Task: estimate the HISS result for O vacancy in the vicinity of the a-InGaZnO4/a-SiO2 interface (model no. 2) (layer: amorphous InGaZnO4, distance from interface 1: 6.6 Å, bonded atoms: 3 Ga + 1 In) (remark: one site in one model; a nearby site is lower; a lower state of another sort isn't counted; a lower structure may be missing; the same calculation in HSE06 missed its lab check).
Answer: effective correlation energy U (charge +1) -0.72 eV

Task: estimate the LAK on r2SCAN geometries result for a Ga atom (bonded to 4 O; 3.51 Å from the defect) at interstitial H (charge +1; as a hydroxyl; nearest metals Ga at 2.5 Å, Zn at 2.5 Å, Zn at 2.5 Å, Zn at 2.6 Å and Ga at 3.0 Å) in InGaZnO4 in the amorphous state (remark: such values missed their lab check; a learned potential made the glass).
Answer: quadrupole coupling C_Q of ⁷¹Ga 9.5 MHz

Q: What does rev-vdW-DF2 give for TiBr3 adsorbed on the Al-terminated (110) surface of γ-TiAl (remark: this method missed its lab check on binding energies)?
A: The harmonic free energy of adsorption at 10 Pa (200 °C) is -1.45 eV, the harmonic free energy of adsorption at 10 Pa (300 °C) is -1.17 eV and the harmonic free energy of adsorption at 10 Pa (400 °C) is -0.90 eV.

Q: What does DD-RSH-CAM + a hydrogenic model with r2SCAN's band mass give for interstitial H in Ta3N5 in Cmcm (remark: a lower state may be missing; this method missed its lab check)?
A: The transition level above valence band (+1/0) is 2.30 eV and the transition level below conduction band (+1/0) is 0.00 eV.

Task: estimate the RPBE//r2SCAN+rVV10 result for the reaction HBr(g) → HBr(surface, split or whole) on InP(110) slab with 8.2 HBr per nm² adsorbed on its originally bare surface (in-plane supercell area: 1.47 nm2) (remark: r2SCAN+rVV10 missed its lab check on metals; a rebuilt layer, which a real surface needn't reach).
Answer: mean reaction energy (from zero up to this coverage) -0.85 eV and mean reaction energy (from 6.1 per nm² up to this coverage) -0.63 eV

Task: estimate the ωB97M(2)//PBE0-D3(BJ) result for the gas-phase reaction Rh(MeCp)(CO)2 + NH3 → Rh(NH2)(CO)2 + MeCpH (remark: not checked against measurements; the saddle lies below the separated products; the barrier from the reactants' complex may be much higher).
Answer: activation enthalpy at 298 K (one step, from separated reactants) 138.4 kJ/mol

Task: estimate the transition-state theory on r2SCAN+rVV10 result for the reaction O-H* + TaCl5 → O-TaCl4* + HCl at a full inhibitor layer of (dimethylamino)trimethylsilane (bound by SiMe3(NMe2) + H* → SiC3H9* + C2H7N; 0.7 per nm²) on methylated a-SiO2 slab modeling SiOCH, bearing 2.8 Si-CH3 groups and 1.4 OH groups per nm² (10 Pa gas pressure, 1.45 nm² cell) (remark: not checked against measurements; one patch of a glass that a learned potential made; the slab may have a lower form; with estimated vibrations).
Answer: log10 of the net rate per site in s⁻¹, ignoring competing reactions (250 °C) -14.6, log10 of the net rate per site in s⁻¹, ignoring competing reactions (400 °C) -11.5 and log10 of the net rate per site in s⁻¹, ignoring competing reactions (550 °C) -9.5

Task: estimate the DFT-HSE06 result for interstitial Co in InAl7N8 in Cm (an ordered alloy) (remark: a lower state may be missing; less sure for a partly filled d or f shell; the host's gap may be too narrow; this method missed its lab check).
Answer: transition level above valence band (+3/+2) 0.46 eV, transition level below conduction band (+3/+2) 4.09 eV, transition level above valence band (+2/+1) 1.45 eV, transition level below conduction band (+2/+1) 3.10 eV, transition level above valence band (+1/0) 3.93 eV and transition level below conduction band (+1/0) 0.62 eV

Q: What does DFT-HSE06 give for Ga substituting for Ti (GaTi) in rutile titanium dioxide in P42/mnm (charge 0, spin 1/2, about C1 symmetry, nucleus: O with 3 Ti at 1.92 to 2.01 Å, 2.74 Å from the atom with the most spin, mean of 2 alike)?
A: The net p spin on the atom (in its PAW sphere) is 0.016 electrons.

Task: estimate the B2GP-PLYP-D3(BJ)//ωB97X-D3(BJ) result for dissociative attachment of an electron to an isolated Ti(SH) molecule yielding SH⁻ and atomic Ti (remark: not checked against measurements; a ground state's spin is unsure).
Answer: thermochemical threshold energy at 0 K 0.86 eV

Task: estimate the DFT-r2SCAN result for a Ga vacancy decorated with 3 H near the a-Al2O3/a-InGa3Zn2O8 heterointerface (in the amorphous InGa3Zn2O8, 2.2 Å away from interface 1) (remark: one site in one model; the glass itself may hold the carrier; includes a wider rearrangement of the stack; the same calculation in HSE06 missed its lab check).
Answer: transition level above valence band of amorphous InGa3Zn2O8 (+3/+2) 0.08 eV and transition level above valence band of amorphous InGa3Zn2O8 (+2/0) 0.13 eV

Q: What does LAK + Boltzmann transport with a constant mean free path give for MnP-type IrSi in Pnma (r2SCAN structure, axes b < a < c) (remark: the same calculation in r2SCAN missed its lab check; the lattice has imaginary phonons at 295 K in one or more functionals; so anisotropic that a polycrystal's value can lie far from the mean)?
A: The ordinary weak-field Hall coefficient at 295 K (negative if electron-like) (field along a) is 5.74 ×10⁻¹⁰ m³/C, the ordinary weak-field Hall coefficient at 295 K (negative if electron-like) (field along b) is 3.94 ×10⁻¹⁰ m³/C, the ordinary weak-field Hall coefficient at 295 K (negative if electron-like) (field along c) is 3.52 ×10⁻¹⁰ m³/C and the ordinary weak-field Hall coefficient at 295 K (negative if electron-like) (averaged over directions) is 4.40 ×10⁻¹⁰ m³/C.

Task: estimate the PBEsol + non-self-consistent spin-orbit coupling on rescaled r2SCAN geometries result for a free-standing 0.95 nm diameter [110] nanowire of MoSi2 in I4/mmm (24 atoms per repeat, as Mo8Si16, 300 K, current along the wire) (remark: not checked against measurements; partly reconstructed from the ideal cut; functionals differ widely on its moments; the k-mesh may miscount a channel).
Answer: ballistic conductance (Fermi level shifted by -0.2 eV) 2.07 G₀, ballistic conductance (Fermi level shifted by -0.1 eV) 2.73 G₀, ballistic conductance (Fermi level shifted by +0.1 eV) 4.06 G₀ and ballistic conductance (Fermi level shifted by +0.2 eV) 3.62 G₀

Q: What does rev-vdW-DF2 on r2SCAN+rVV10 geometries give for the reaction Ta-O + HF → Ta-F + H-O of one molecule with one Ta-O bond in amorphous Ta2O5 (at one 2.01 Å bond picked for a low transition state, with the attacked Ta bonded to 5 O, and the leaving O to 3 Ta at angles of 100° and 141° to the bond) (remark: the same calculation in r2SCAN+rVV10 missed its lab check on reaction energies; a learned potential made the glass; the search is unsure in glasses with a metal; the attacked bond doesn't fully break)?
A: The reaction energy (from the free gas and the empty glass, negative if favourable) is -0.47 eV.

Q: What does rev-vdW-DF2 give for atomic hydrogen adsorbed as a layer on Rh(111) (periodic surface cell of 1.01 square nanometres)?
A: The mean formation energy per adsorbate (1.0 per nm², against H2(g)) is -0.52 eV, the mean formation energy per adsorbate (4.0 per nm², against H2(g)) is -0.52 eV, the mean formation energy per adsorbate (6.0 per nm², against H2(g)) is -0.52 eV, the mean formation energy per adsorbate (7.9 per nm², against H2(g)) is -0.51 eV, the mean formation energy per adsorbate (9.9 per nm², against H2(g)) is -0.50 eV and the mean formation energy per adsorbate (11.9 per nm², against H2(g)) is -0.50 eV.

Q: What does DFT-PBEsol give for an interstitial H solute at the [001] Σ5 (310) symmetric tilt grain boundary in C1 CoSi2 (areal solute density 1/0.89 nm⁻²) (remark: not checked against measurements; the fracture surfaces are metastable)?
A: The Rice-Wang change in the work of separation per solute atom (negative if embrittling) (solute left where the cleavage finds it) is -0.54 eV.

Q: What does scalar-relativistic ωB97M-V give for the Rb–Pb pair (neutral atoms, isolated) (lowest electronic state found, head-on collision, vs. center-of-mass energy) (remark: not checked against measurements)?
A: The distance of closest approach (at 300 eV) is 0.984 Å, the distance of closest approach (at 1000 eV) is 0.729 Å and the distance of closest approach (at 3000 eV) is 0.528 Å.

Q: What does DFT-r2SCAN give for the 11 O atoms (those within 4 Å of the defect) at interstitial H (charge -1; as H on metal; nearest metals In at 1.9 Å, In at 2.0 Å, In at 2.8 Å, In at 2.8 Å and In at 3.1 Å) in In2O3 in the amorphous state (remark: not checked against measurements; a learned potential made the glass; usually not the lowest form at this charge; includes a lasting rearrangement of the glass; without the cell's charged background, about 0.2 eV higher per unit of positive charge)?
A: The mean initial-state O 1s binding-energy shift (relative to the same atoms without the defect) is -0.20 eV.

Q: What does LAK on r2SCAN geometries give for an O atom (bonded to 2 In and 1 Ga; 2.71 Å from the defect) at interstitial H (charge -1; as H on metal; nearest metals In at 1.8 Å, In at 2.0 Å, Ga at 2.8 Å, In at 3.1 Å and Zn at 3.2 Å) in amorphous In-Ga-Zn-O (In:Ga:Zn = 2:2:1) (remark: such values missed their lab check; a learned potential made the glass; usually not the lowest form at this charge; the sign means little, as η is near 1)?
A: The quadrupole coupling C_Q of ¹⁷O is -3.53 MHz.

Task: estimate the r2SCAN on PBEsol geometries result for interstitial Cl at the prismatic ⟨a⟩ edge dislocation in ruthenium in P63/mmc (1/3⟨11-20⟩(1-100) slip system, line direction ξ = [0001], 1 defect per 8.5 Å of line length) (remark: this method missed its lab check in other metals).
Answer: binding energy to the dislocation (positive if they attract) 5.43 eV

Q: What does DFT (LDA) give for polar orthorhombic Hf0.5Zr0.5O2 with Ti substituting for 6.25% of the cations (Hf15Zr15Ti2O64 SQS (one configuration), (111) film strained biaxially by -2%, collective polarization reversal, o-t-o path) (remark: not checked against measurements)?
A: The switching barrier is 46.8 meV per formula unit, the energy of the reversed state relative to the start, with the dopants left in place is -0.1 meV per formula unit and the spontaneous polarization (half the charge switched along c) is 61.4 μC/cm².

Q: What does transition-state theory on rev-vdW-DF2//r2SCAN+rVV10 give for MoO2Cl2 adsorbed on bare cubic TaN(100), distorted (10 Pa gas pressure, 1.54 nm² cell) (remark: not checked against measurements; its electronic state is in doubt; the ideal slab's distortion is peculiar to this cell)?
A: The log10 of the equilibrium fractional coverage by the intact molecule, ignoring reactions (250 °C) is 0.0.

Task: estimate the rev-vdW-DF2 result for breakdown of Mo(CH2CHCHCH2)3 already adsorbed on molybdenum (110) into Mo(CH2CHCHCH2)2* and CH2CHCHCH2* (remark: this method missed its lab check; the barrier may be far too high, as the path may not begin at the reactant's lowest pose; no saddle, as the path falls straight to the products).
Answer: energy of the proposed path's top above the adsorbed reactant 0.90 eV and energy of the proposed path's top relative to the gas-phase reactant -5.31 eV

Q: What does HSE06 on r2SCAN+rVV10 geometries give for layer-ordered wurtzite AlN with Sc on 50% of cation sites, all in every second (0001) cation layer (lowest unconstrained ferroelectric switching pathway identified for 48 f.u., Al24Sc24N48 supercell, zero external stress) (remark: not checked against measurements)?
A: The switching barrier is 60.8 meV per formula unit.